Simulation summary

the breaking of the Si-Ge bond in a cluster model of SiGe, Si(GeH3)(OH)2-GeH3, on reaction with OH⁻ in the aqueous phase (2 further explicit waters, etchant at 1 mol/L, associative path) was studied in ωB97M-V/SMD//B3LYP-D4 (remark: this method missed its lab check), where its ΔE_elec of the product complex vs. separated reactants equals -170.0 kJ mol⁻¹. the aqueous cleavage of the Ge-O bond of Ge(OH)3-OGe(OH)3 (a cluster model of GeO2) by HF2⁻ (1 further explicit water, etchant at 1 mol/L, associative path) was studied in ωB97M-V/SMD//B3LYP-D4 (remark: this method missed its lab check; with so few waters the separated reactants lie too high, so the etchant seems too reactive), where its ΔE_elec of the product complex vs. separated reactants equals -105.1 kJ mol⁻¹. Within ωB97M-V/SMD//B3LYP-D4, the Si-H bond of Si(SiH3)2(OH)-H, a model cluster for silicon, oxidized by aqueous H2O2 in the presence of HCl (3 further explicit waters, etchant at 1 mol/L, its parts already together, multistep oxidation) (remark: this method missed its lab check) is found to have a ΔE_elec of the product complex vs. separated reactants of -491.6 kJ mol⁻¹. Within ωB97M-V/SMD//B3LYP-D4, Si-O hydrolysis of SiF3-OGa(OH)2(H2O)(aq) by H2O (Ga silicate cluster) (3 further explicit waters, in pure water, associative path) (remark: this method missed its lab check; includes the metal's uptake of water; the metal may hold too few waters; forms with a further bridge, which can be much lower, were left out) is found to have a ΔE_elec of the product complex vs. separated reactants of -81.5 kJ mol⁻¹. Within ωB97M-V/SMD//B3LYP-D4, acid hydrolysis of the Ge–O bond in the GeO2 cluster model Ge(OH)3-OGe(OH)3 by aqueous H3O⁺ (1 further explicit water, etchant at 1 mol/L, associative path) (remark: this method missed its lab check; with so few waters the separated reactants lie too high, so the etchant seems too reactive) is found to have a ΔE_elec of the product complex vs. separated reactants of -37.1 kJ mol⁻¹. SiGe etching by aqueous OH⁻ plus N(CH3)4⁺ (cluster Si(OH)3-GeH3, Si-Ge bond broken) (3 further explicit waters, etchant at 1 mol/L, its parts already together, associative path) was studied in ωB97M-V/SMD//B3LYP-D4 (remark: this method missed its lab check), where its ΔE_elec of the product complex vs. separated reactants equals -172.8 kJ mol⁻¹. Within ωB97M-V/SMD//B3LYP-D4, the reaction of the F⁻ anion with Si(GeH3)(OH)F–GeH3 (model compound for SiGe) that cleaves the Si–Ge linkage in water (3 further explicit waters, etchant at 1 mol/L, associative path) (remark: this method missed its lab check) is found to have a ΔE_elec of the product complex vs. separated reactants of -163.2 kJ mol⁻¹. Within ωB97M-V/SMD//B3LYP-D4, Si–N bond cleavage in Si(NHSiH3)(NH2)2-NHSiH3 (a silicon nitride cluster model) by HF2⁻ with NH4⁺ in aqueous solution (3 further explicit waters, etchant at 1 mol/L, its parts already together, associative path) (remark: this method missed its lab check) is found to have a ΔE_elec of the product complex vs. separated reactants of -117.7 kJ mol⁻¹.